O vacancy with added N near the amorphous ZrO2/amorphous SiO2 interface, 0.3 angstroms inside the ZrO2 (amorphous) from interface 1 by r²SCAN (remark: one site in one model; shallow levels aren't counted; the defect moves or rebonds away from this site; includes a wider rearrangement of the stack; a charge that is stable in HSE06 wasn't tried in r2SCAN) => stable charge with the Fermi level at the VBM of amorphous ZrO2 2 e, stable charge with the Fermi level at the CBM of amorphous ZrO2 -1 e
gas-phase dissociative ionization e⁻ + MnEt(CO)4 → Mn(CO)4⁺ + C2H5 + 2 e⁻ by r2SCAN-D4//ωB97X-D3(BJ) (remark: not checked against measurements; a ground state's spin is unsure) => thermochemical threshold energy at 0 K 10.40 eV
amorphous In-Ga oxide (In:Ga = 1:2), O atom (bonded to 2 In and 1 Ga at 1.83 to 2.18 Å), defect-free, quenched sample 7 by r2SCAN with semicore states (remark: such values missed their lab check; a learned potential made the glass) => quadrupole coupling C_Q of ¹⁷O 5.55 MHz
cubic scandium sesquioxide (Ia-3), H_i-F_O associate, charge 0, C1 symmetry, local vibrational mode: the highest of 3 by r²SCAN => isotope shift of the harmonic wavenumber (D in place of the defect's H) -397.3 cm-1, harmonic H/D wavenumber ratio (D in place of the defect's H) 1.397
reaction Co(Me-amd)2* → Co(CH3NC(CH3)NCH2)(Me-amd)* + H* on Co/Si-terminated CoSi(100) precovered with 14.1 Si per nm², 1.56 nm² cell, Me-amd: N,N'-dimethylacetamidinate by rev-vdW-DF2 (remark: this method missed its lab check on clean surfaces' barriers; the surface itself rearranges) => activation barrier from the adsorbed reactant 1.38 eV, energy of the transition state relative to the gas-phase reactant -2.63 eV
amorphous In-Ga-O with In:Ga = 1:5, mean spectrum of 8 random O atoms, quenched, defect-free, sample ID 4, 1 eV broadening applied, energy calibrant: measured ZnO peak by r2SCAN with half a core hole (remark: such values missed their lab check; a learned potential made the glass) => onset of the O K-edge absorption (where the cross-section reaches 0.25 Mb) 532.68 eV, centroid of the O K-edge absorption (over 528 to 548 eV) 539.38 eV, peak energy of the O K-edge absorption (1st of 2 peaks) 535.1 eV, peak energy of the O K-edge absorption (2nd of 2 peaks) 540.0 eV
intermediate in the aqueous oxidation of the Si-C bond of Si(OSiH3)2(OH)-CH3 (a cluster model of a low-k organosilicate) by HO2⁻, 3 further explicit waters, etchant at 1 mol/L, multistep oxidation; at this point: adduct by ωB97M-V/SMD//B3LYP-D4 => Si-C Wiberg bond order (bond to the leaving group) 0.76, intrinsic atomic orbital charge on the central Si 1.76 e, intrinsic atomic orbital charge on the leaving C -0.91 e
clean amorphous Al2O3, surface Al atom (bonded to 3 O, and to O of the adsorbate; 0.1 Å below the adsorbate-free surface's top heavy atom) beside intact adsorbed acetylacetone (enol), surface concentration Γ = 0.90 nm⁻² by HSE06 ΔSCF on r2SCAN+rVV10 geometries (remark: one small patch, and a learned potential made the glass; at best metastable, as a reacted form is lower) => core-level Al 2p3/2 binding-energy shift (relative to the substrate's own line) -0.43 eV
near-interfacial C_i defect in the Al2O3-on-4H-SiC(0001) structure, 3.1 Å inside the a-Al2O3 layer from interface 1, the (0001) Si face of 4H-SiC, (1 Al, 2 O) bonding in the +2 charge state, 4 Al in the -4 charge state by r²SCAN (remark: one site in one model; shallow levels aren't counted; includes a wider rearrangement of the stack; the defect moves or rebonds away from this site; its depth differs with its charge) => stable charge with the Fermi level at the VBM of 4H-SiC 2 e, stable charge with the Fermi level at the CBM of 4H-SiC -4 e
rhombohedral perovskite lanthanum aluminium oxide, N_O-F_O associate, charge state 0 by r²SCAN (remark: such values missed their lab check) => initial-state O 1s binding-energy shift from the perfect crystal (one atom 2.3 Å from the defect's centre) 0.00 eV, initial-state O 1s binding-energy shift from the perfect crystal (one atom 2.9 Å from the defect's centre) 0.01 eV, initial-state O 1s binding-energy shift from the perfect crystal (one atom 3.0 Å from the defect's centre) 0.12 eV, initial-state O 1s binding-energy shift from the perfect crystal (one atom 3.4 Å from the defect's centre) 0.06 eV, initial-state O 1s binding-energy shift from the perfect crystal (one atom 3.7 Å from the defect's centre) 0.07 eV, initial-state O 1s binding-energy shift from the perfect crystal (one atom 3.9 Å from the defect's centre) 0.06 eV
4H-carborundum, Ti_Si-N_C associate, 4H polytype, charge 0, spin 1/2, on the hexagonal site of C and the quasi-cubic site of Si, about Cs symmetry, nucleus: Ti with 3 C at 2.01 to 2.13 Å and 1 N at 2.11 Å, part of the defect and with the most spin by r2SCAN on HSE06 geometries (remark: transition-metal guests' couplings missed their lab check; the orbital term is left out, and may be large; in a test radical the isotropic part was over 25% off the all-electron value) => axial ⁴⁷Ti hyperfine coupling b (A∥ = a + 2b) 11.3 MHz
B_Si–H complex near the Si(001)/Si3N4 interface, at a depth of 0.7 Å in the Si from interface 1 by HISS (remark: one site in one model; a metastable level in HSE06; includes a wider rearrangement of the stack; the same calculation in HSE06 missed its lab check) => transition level above valence band of Si (+2/+1) 0.04 eV
an extra La atom in amorphous Ru46W28N26, relaxed from the largest voids, mean over sites by r²SCAN (remark: a learned potential made the glass) => Bader charge of La (at rest) 1.67 e, Bader volume of La (at rest) 17.8 Å³, magnetic moment of La (at rest) 0 μB, distance from La to its nearest atom (at rest) 2.44 Å
SiFCH3 adsorbed on Pt(111) by rev-vdW-DF2 => net Bader charge on the adsorbate 1.03 e, work function change on adsorption (one adsorbate per 1.29 nm²) -0.30 eV, highest harmonic wavenumber of the adsorbate 3019 cm-1
Ru(0001), with a quarter layer of O in hcp hollows (2×2), C atom (bonded to 2 H and 2 C) of intact adsorbed CpH, coverage 0.99 per nm² by RPBE ΔSCF on r2SCAN+rVV10 geometries (remark: not checked against measurements; a bond of the surface opens) => core-level C 1s binding-energy shift (relative to C bonded to 2 H and 2 C in gaseous CpH, after adding the adsorbate-free surface's work function) -1.56 eV
product complex of the gas-phase reaction Mo(N(CH3)2)4 + C6H5OH → Mo(OC6H5)(N(CH3)2)3 + HN(CH3)2, singlet; second reactant: a molecular model of a phenolic hydroxyl; surface modeled: an oxidised carbon mask, or a resist by r2SCAN-D4//ωB97X-D3(BJ) (remark: not checked against measurements) => enthalpy at 298 K relative to the separated reactants -66.9 kJ/mol